DFT results

1. ferroelectric orthorhombic HfO2, aluminum-vacancy pair (Al_Hf–Vac_O), charge +2, spin 1/2, on the O site with 4 Hf at a mean 2.18 Å, about C1 symmetry, nucleus: O with 3 Hf at 2.05 to 2.25 Å, 2.62 Å from the atom with the most spin: r2SCAN on HSE06 geometries (remark: the electron may be partly the host's own; in a test radical the isotropic part was over 25% off the all-electron value) isotropic ¹⁷O hyperfine coupling a -18.5 MHz, axial ¹⁷O hyperfine coupling b (A∥ = a + 2b) -12.5 MHz
2. monoclinic ZrO2 in P21/c, Cl on O's site next to Ta on Zr's site, charge +1, spin 1/2, on the O site with 3 Zr at a mean 2.09 Å, about C1 symmetry, nucleus: O with 1 Ta at 2.09 Å and 3 Zr at 2.17 to 2.26 Å, 2.09 Å from the atom with the most spin: HSE06 hybrid DFT isotropic ¹⁷O hyperfine coupling a -1.81 MHz, axial ¹⁷O hyperfine coupling b (A∥ = a + 2b) -3.61 MHz, quadrupole coupling eQVzz/h of ¹⁷O 1.05 MHz, field-gradient asymmetry η 0.60, net spin on the atom (in its Voronoi cell) 0.031 electrons, net p spin on the atom (in its PAW sphere) 0.007 electrons